DFT results

CsTlSnSe2 (space group #12); r²SCAN+rVV10; EFG tensor eigenvalue Vzz for Sn: -18.4 ×10²¹ V/m²; (Vxx − Vyy)/Vzz at the Sn site: 0.13
Bi2CdCoO6 (space group P1); r²SCAN+U; EFG tensor eigenvalue Vzz for Cd: 5.19 ×10²¹ V/m²; (Vxx − Vyy)/Vzz at the Cd site: 0.04; EFG tensor eigenvalue Vzz for Co: 10.0 ×10²¹ V/m²; (Vxx − Vyy)/Vzz at the Co site: 0.31; abs(CQ) for Co: 102 MHz; highest Co NQR frequency: 21.6 MHz
Li2BaAl2Ge2 (space group #166); r2SCAN; EFG tensor eigenvalue Vzz for Li: -0.06 ×10²¹ V/m²; (Vxx − Vyy)/Vzz at the Li site: 0.00; abs(CQ) for Li: 0.061 MHz; highest Li NQR frequency: 0.031 MHz; EFG tensor eigenvalue Vzz for Ba: -2.16 ×10²¹ V/m²; (Vxx − Vyy)/Vzz at the Ba site: 0.00
Ba6Re2ON6 (space group #148); r2SCAN; EFG tensor eigenvalue Vzz for N: 5.98 ×10²¹ V/m²; (Vxx − Vyy)/Vzz at the N site: 0.40; abs(CQ) for N: 2.96 MHz; highest N NQR frequency: 2.51 MHz
K2Yb2BiAs (space group #99); r²SCAN+rVV10; EFG tensor eigenvalue Vzz for Bi: 17.4 ×10²¹ V/m²; (Vxx − Vyy)/Vzz at the Bi site: 0.00; abs(CQ) for Bi: 177 MHz; highest Bi NQR frequency: 29.6 MHz; EFG tensor eigenvalue Vzz for As: 2.88 ×10²¹ V/m²; (Vxx − Vyy)/Vzz at the As site: 0.00
ScPd6Zn5 (space group #65); r2SCAN; EFG tensor eigenvalue Vzz for Sc: -1.19 ×10²¹ V/m²; (Vxx − Vyy)/Vzz at the Sc site: 0.48; abs(CQ) for Sc: 6.36 MHz; highest Sc NQR frequency: 1.33 MHz
Sc2HfZnN (space group #123); r2SCAN; EFG tensor eigenvalue Vzz for N: -0.22 ×10²¹ V/m²; (Vxx − Vyy)/Vzz at the N site: 0.00; abs(CQ) for N: 0.106 MHz; highest N NQR frequency: 0.080 MHz
BaSrCoF6 (space group #163); r²SCAN+U; EFG tensor eigenvalue Vzz for Ba: -0.66 ×10²¹ V/m²; (Vxx − Vyy)/Vzz at the Ba site: 0.00; abs(CQ) for Ba: 3.74 MHz; highest Ba NQR frequency: 1.87 MHz; EFG tensor eigenvalue Vzz for Sr: 7.61 ×10²¹ V/m²; (Vxx − Vyy)/Vzz at the Sr site: 0.00
SrAg2P4O12 (space group #125); r2SCAN; EFG tensor eigenvalue Vzz for P: -7.80 ×10²¹ V/m²; (Vxx − Vyy)/Vzz at the P site: 0.64
CaYCu4 (space group Immm); r2SCAN; EFG tensor eigenvalue Vzz for Cu: 4.23 ×10²¹ V/m²; (Vxx − Vyy)/Vzz at the Cu site: 0.04; abs(CQ) for Cu: 22.5 MHz; highest Cu NQR frequency: 11.3 MHz
Li6AlSb3 (space group #11); r2SCAN; EFG tensor eigenvalue Vzz for Al: 5.20 ×10²¹ V/m²; (Vxx − Vyy)/Vzz at the Al site: 0.14; abs(CQ) for Al: 18.4 MHz; highest Al NQR frequency: 5.51 MHz
Y8ZnGe3Te4 (space group #166); r²SCAN+rVV10; EFG tensor eigenvalue Vzz for Zn: -1.77 ×10²¹ V/m²; (Vxx − Vyy)/Vzz at the Zn site: 0.07; abs(CQ) for Zn: 5.21 MHz; highest Zn NQR frequency: 1.56 MHz; EFG tensor eigenvalue Vzz for Ge: 2.75 ×10²¹ V/m²; (Vxx − Vyy)/Vzz at the Ge site: 0.81
NaHoP4O12 (space group #14); r2SCAN; EFG tensor eigenvalue Vzz for Na: 0.76 ×10²¹ V/m²; (Vxx − Vyy)/Vzz at the Na site: 0.88; abs(CQ) for Na: 1.92 MHz; highest Na NQR frequency: 1.07 MHz
Ba2MgS3 (space group #62); r²SCAN+rVV10; EFG tensor eigenvalue Vzz for Mg: -0.64 ×10²¹ V/m²; (Vxx − Vyy)/Vzz at the Mg site: 0.70; abs(CQ) for Mg: 3.07 MHz; highest Mg NQR frequency: 0.853 MHz
CuNbF6 (space group #225); r2SCAN; EFG tensor eigenvalue Vzz for Cu: 0.00 ×10²¹ V/m²; EFG tensor eigenvalue Vzz for Nb: 0.00 ×10²¹ V/m²; EFG tensor eigenvalue Vzz for F: 6.43 ×10²¹ V/m²; (Vxx − Vyy)/Vzz at the F site: 0.00
Cu4GaGe (space group #74); r2SCAN; EFG tensor eigenvalue Vzz for Ga: -4.37 ×10²¹ V/m²; (Vxx − Vyy)/Vzz at the Ga site: 0.80; abs(CQ) for Ga: 18.1 MHz; highest Ga NQR frequency: 9.94 MHz; EFG tensor eigenvalue Vzz for Ge: 10.8 ×10²¹ V/m²; (Vxx − Vyy)/Vzz at the Ge site: 0.82
MgSi (space group #63); r2SCAN; EFG tensor eigenvalue Vzz for Si: 1.49 ×10²¹ V/m²; (Vxx − Vyy)/Vzz at the Si site: 0.73
Ca4AlSn3 (space group #140); r2SCAN; EFG tensor eigenvalue Vzz for Ca: 0.87 ×10²¹ V/m²; (Vxx − Vyy)/Vzz at the Ca site: 0.25; abs(CQ) for Ca: 0.861 MHz; highest Ca NQR frequency: 0.183 MHz; EFG tensor eigenvalue Vzz for Al: 0.06 ×10²¹ V/m²; (Vxx − Vyy)/Vzz at the Al site: 0.00
FePt3Al (space group #15); r2SCAN; EFG tensor eigenvalue Vzz for Fe: -1.57 ×10²¹ V/m²; (Vxx − Vyy)/Vzz at the Fe site: 0.43; EFG tensor eigenvalue Vzz for Al: -0.85 ×10²¹ V/m²; (Vxx − Vyy)/Vzz at the Al site: 0.80; abs(CQ) for Al: 3.00 MHz; highest Al NQR frequency: 0.820 MHz
MnCoSi2 (space group #4); r2SCAN; EFG tensor eigenvalue Vzz for Mn: -1.10 ×10²¹ V/m²; (Vxx − Vyy)/Vzz at the Mn site: 0.99; abs(CQ) for Mn: 8.80 MHz; highest Mn NQR frequency: 2.33 MHz; EFG tensor eigenvalue Vzz for Co: -1.48 ×10²¹ V/m²; (Vxx − Vyy)/Vzz at the Co site: 0.34
Y8Sn5P (space group #82); r2SCAN; EFG tensor eigenvalue Vzz for P: 4.15 ×10²¹ V/m²; (Vxx − Vyy)/Vzz at the P site: 0.00
Nb6VMo5 (space group #71); r2SCAN; EFG tensor eigenvalue Vzz for V: 0.49 ×10²¹ V/m²; (Vxx − Vyy)/Vzz at the V site: 0.37; abs(CQ) for V: 0.615 MHz; highest V NQR frequency: 0.130 MHz
Cs2NbSe2S (space group #12); r²SCAN+rVV10; EFG tensor eigenvalue Vzz for Nb: -9.62 ×10²¹ V/m²; (Vxx − Vyy)/Vzz at the Nb site: 0.82; abs(CQ) for Nb: 74.4 MHz; highest Nb NQR frequency: 11.7 MHz; EFG tensor eigenvalue Vzz for S: -2.09 ×10²¹ V/m²; (Vxx − Vyy)/Vzz at the S site: 0.28
CuCrTe4 (space group #12); r²SCAN+rVV10; EFG tensor eigenvalue Vzz for Cu: -4.47 ×10²¹ V/m²; (Vxx − Vyy)/Vzz at the Cu site: 0.10; abs(CQ) for Cu: 23.8 MHz; highest Cu NQR frequency: 11.9 MHz; EFG tensor eigenvalue Vzz for Cr: 1.43 ×10²¹ V/m²; (Vxx − Vyy)/Vzz at the Cr site: 0.15
Ca7Sn3N2 (space group Cmmm); r2SCAN; EFG tensor eigenvalue Vzz for N: 0.99 ×10²¹ V/m²; (Vxx − Vyy)/Vzz at the N site: 0.66; abs(CQ) for N: 0.490 MHz; highest N NQR frequency: 0.449 MHz
MgNiAl5 (space group #123); r2SCAN; EFG tensor eigenvalue Vzz for Mg: 0.48 ×10²¹ V/m²; (Vxx − Vyy)/Vzz at the Mg site: 0.00; abs(CQ) for Mg: 2.33 MHz; highest Mg NQR frequency: 0.699 MHz; EFG tensor eigenvalue Vzz for Ni: 0.76 ×10²¹ V/m²; (Vxx − Vyy)/Vzz at the Ni site: 0.00
Fr2MnCl6 (space group #225); r²SCAN+U+rVV10; EFG tensor eigenvalue Vzz for Fr: 0.015 ×10²¹ V/m²; (Vxx − Vyy)/Vzz at the Fr site: 0.00; EFG tensor eigenvalue Vzz for Mn: 0.00 ×10²¹ V/m²; EFG tensor eigenvalue Vzz for Cl: 20.0 ×10²¹ V/m²; (Vxx − Vyy)/Vzz at the Cl site: 0.00; abs(CQ) for Cl: 39.5 MHz
SiO2 (space group #140); r2SCAN; EFG tensor eigenvalue Vzz for Si: -0.48 ×10²¹ V/m²; (Vxx − Vyy)/Vzz at the Si site: 0.82
La2RuZnC (space group #123); r2SCAN; EFG tensor eigenvalue Vzz for C: -3.65 ×10²¹ V/m²; (Vxx − Vyy)/Vzz at the C site: 0.00
PbTiO3 (space group #148); r2SCAN; EFG tensor eigenvalue Vzz for O: 4.41 ×10²¹ V/m²; (Vxx − Vyy)/Vzz at the O site: 0.13; abs(CQ) for O: 2.73 MHz; highest O NQR frequency: 0.816 MHz
Ta2PtCu (space group #25); r2SCAN; EFG tensor eigenvalue Vzz for Cu: -0.86 ×10²¹ V/m²; (Vxx − Vyy)/Vzz at the Cu site: 0.47; abs(CQ) for Cu: 4.55 MHz; highest Cu NQR frequency: 2.36 MHz
ErCuIn (space group #189); r2SCAN; EFG tensor eigenvalue Vzz for In: -6.91 ×10²¹ V/m²; (Vxx − Vyy)/Vzz at the In site: 0.18; abs(CQ) for In: 129 MHz; highest In NQR frequency: 21.4 MHz